chromium monoboride (CrB) (space group Cmcm, #63), +2% uniaxial deformation along [010], cell otherwise fixed by r2SCAN meta-GGA → wavenumber of the lowest-lying optical phonon at the Brillouin zone centre (negative if imaginary) 273.1 cm^-1
ordered Ge<sub>0.75</sub>Si<sub>0.25</sub> (space group P3m1, #156) by PET-OMAD-S (machine-learned potential) → wavenumber of the lowest-lying optical phonon at the Brillouin zone centre (negative if imaginary) 51.14 cm^-1
fluorite-type PtAl2 (space group Fm-3m) by MEAM (force field) → wavenumber of the lowest-lying optical phonon at the Brillouin zone centre (negative if imaginary) 346.8 cm^-1
Ba2ZrPbO6 (space group P4/mmm), +2.4% biaxial strain in the (001) plane, other dimensions held by DFT (PBEsol) → wavenumber of the lowest-lying optical phonon at the Brillouin zone centre (negative if imaginary) 15.27 cm^-1
B2 NiAl (space group Pm-3m), -1.6% biaxial strain in the (110) plane by DFT (PBEsol) → wavenumber of the lowest-lying optical phonon at the Brillouin zone centre (negative if imaginary) 296.4 cm^-1
La<sub>2</sub>RuBiO<sub>6</sub> (space group Fm-3m, #225) by SevenNet-l3i5 (machine-learned potential) → wavenumber of the lowest-lying optical phonon at the Brillouin zone centre (negative if imaginary) -277.9 cm^-1
Mg<sub>2</sub>Pt (space group P6<sub>2</sub>22, #180) by SevenNet-l3i5 (machine-learned potential) → wavenumber of the lowest-lying optical phonon at the Brillouin zone centre (negative if imaginary) 33.19 cm^-1
MgZn<sub>5</sub>O<sub>6</sub> (space group Cm, #8) by SevenNet-l3i5 (machine-learned potential) → wavenumber of the lowest-lying optical phonon at the Brillouin zone centre (negative if imaginary) 92.31 cm^-1